Simulation summary

isolated neutral F–K diatomic system, lowest electronic state found, head-on collision, by centre-of-mass energy by scalar-relativistic r2SCAN (remark: not checked against measurements) => distance of closest approach (at 1000 eV) 0.3658 Å, distance of closest approach (at 3000 eV) 0.2242 Å
cubic TiN (titanium nitride) in Fm-3m, #225, step running along the [011] direction on the (100) facet, unreconstructed, one layer high, from the vicinal (5 -1 1) surface with terraces 7.4 Å wide, second lowest-energy edge termination in PBEsol at midway chemical potentials, whose least coordinated atom is Ti with 3 neighbours, with 0.5 fewer N atoms per period than the crystal and its terraces would have by LDA on rescaled PBEsol geometries (remark: the same calculation in r2SCAN+rVV10 missed its lab check) => step formation energy per period (chemical potentials midway between the pure elements' limits) 1482 meV, step formation energy per length (chemical potentials midway between the pure elements' limits) 501.2 meV/Å, step formation energy per period (Ti-rich, at pure Ti's chemical potential) 393 meV, step formation energy per period (N-rich, at pure N's chemical potential) 2571 meV